Computed values

At the PET-MAD-S 1.6 (machine-learned potential) level, FeB-type HfSi (ε$_{biax}$ = -2% in the (001) plane) shows an energy relative to the unstrained structure of 13.81 meV per atom and a half-trace of the in-plane stress tensor (compression negative) of -6.831 GPa.
At the CHGNet 0.3.0 (machine-learned potential) level, an isolated sheet of PbPS$_3$ (biaxial in-plane strain ε = +4%) (remark: doubtful) shows an energy relative to the unstrained structure of 6.256 meV per atom and an average in-plane stress σ$_{2D}$ (+ tensile, − compressive) of 0.580 N/m.
At the MACE-MPA-0 (machine-learned potential) level, intermetallic CuIn$_2$Sn$_2$ (space group C2/c, monoclinic) (-3% uniaxial strain parallel to [010]) shows an energy relative to the unstrained structure of 2.646 meV per atom and an applied uniaxial stress (σ > 0 for tension) of -1.182 GPa.
According to PET-OMat-S (machine-learned potential), CsB$_2$C$_6$ (space group Amm2, orthorhombic) (+0.8% uniaxial strain parallel to [010]) has an energy relative to the unstrained structure of 1.087 meV per atom and an applied uniaxial stress (σ > 0 for tension) of 2.810 GPa.
According to PET-MAD-S 1.6+D3(BJ) (machine-learned potential), In$_7$NP$_6$ (space group Imm2, orthorhombic) (applied [010]–[001] shear of +3.6%) has an energy relative to the unstrained structure of 4.700 meV per atom and a shearing stress of 1.726 GPa.
According to LDA, the yttrium scandium tantalum oxide YScTa$_2$O$_8$ (space group P2, monoclinic) (+1.5% uniaxial strain parallel to [100]) has an energy relative to the unstrained structure of 1.514 meV per atom and an applied uniaxial stress (σ > 0 for tension) of 2.974 GPa.
According to GFN1-xTB (tight binding), ordered Si$_{0.5}$Ge$_{0.5}$ (space group R-3m, rhombohedral) (ε$_{biax}$ = +2% in the (10-10) plane) has an energy relative to the unstrained structure of 8.268 meV per atom and a half-trace of the in-plane stress tensor (compression negative) of 2.777 GPa.
At the PBEsol level, InAlAsSb (space group Pmm2, orthorhombic) ((001)-plane biaxial strain: +1%, cell clamped out of plane) shows an energy relative to the unstrained structure of 2.088 meV per atom and a half-trace of the in-plane stress tensor (compression negative) of 1.114 GPa.